Simulation summary

Compound  Symmetry  Method  Remark  Enthalpy of formation [eV per atom]  observed
Pb2SnS2Se  Imm2  LDA+SOC  doubtful: it includes the strain energy of another functional's geometry  -0.52  -
CuSe  Fm3̄m  MACE-MPA-0 (machine-learned potential)  -  -0.06  CuSe (α, P63/mmc): formation enthalpy = -39.5 kJ/mol (298.15 K, direct synthesis calorimetry)
CaIMgP  R3m  r²SCAN  doubtful: it includes the strain energy of another functional's geometry  -1.35  -
Co₃Fe  C2/m  r²SCAN  doubtful: it includes the strain energy of another functional's geometry  -0.03  -